Calculated properties

| formula | space group | theory | remark | formation energy [eV/atom] |
|---|---|---|---|---|
| BaTiSe3 | P4mm | r2SCAN+D3(BJ) | - | -1.69 |
| Sc2TiNbGe2 | P-4m2, no. 115 | PET-OMat-S (machine-learned potential) | - | -0.70 |
| CsBaCO3F | P-6m2, no. 187 | vdW-DF-cx | doubtful: it includes the strain energy of another functional's geometry | -2.60 |
| Ca3Al3Si2NbO14 | P321 | r2SCAN | - | -3.27 |
| KNaTeBr2Cl4 | C2 | r2SCAN+D3(BJ)-ATM | - | -1.37 |
| Sc5Al3N8 | P4mm | LDA | doubtful: it includes the strain energy of another functional's geometry | -2.02 |
| BeHgS2 | P-4m2 | PET-MAD-S 1.6+D3(BJ) (machine-learned potential) | - | -0.72 |
| Ca2GeS3 | P-3m1, no. 164 | MS1 | - | -1.54 |
| SnSSe | P3m1 | RPA@r2SCAN | - | -0.52 |
| Ba2AlGa3O8 | P1 | rev-vdW-DF2 | doubtful: it includes the strain energy of another functional's geometry | -2.60 |
| In4PAsBi2 | P-42m | SG4 | - | 0.04 |
| ordered Cs0.5K1.5S | P-4m2, no. 115 | LDA | doubtful: it includes the strain energy of another functional's geometry | -1.14 |
| La2GaSi2 | Immm | PET-MAD-S 1.6 (machine-learned potential) | - | -0.70 |
| AgCuZnAl | P4mm, no. 99 | LDA | doubtful: it includes the strain energy of another functional's geometry | -0.11 |
| SnZrICl5 | P1, no. 1 | PET-OMAD-S (machine-learned potential) | - | -1.43 |
| NaNbS2 | P-6m2, no. 187 | SCAN | doubtful: it includes the strain energy of another functional's geometry | -1.44 |
| BaMgTl3 | I-4m2, no. 119 | MACE-MPA-0 (machine-learned potential) | - | -0.23 |
| Mg5NbO6 | C2/m, no. 12 | HSE06 | - | -2.32 |
| ZnScS2 | R-3m | LDA | - | -1.37 |
| tin sesquioxide | R-3, no. 148 | rVV10 | - | -1.60 |
| TaMoRu3Ir3 | P-6m2, no. 187 | rev-vdW-DF2 | - | -0.36 |
| Sc2Zr2Cd | I4/mmm | rev-vdW-DF2 | - | -0.14 |
| HfPt3S8 | P-3m1, no. 164 | LDA | doubtful: it includes the strain energy of another functional's geometry | -0.82 |
| SnNiSb | F-43m, no. 216 | MACE-MPA-0 (machine-learned potential) | - | -0.10 |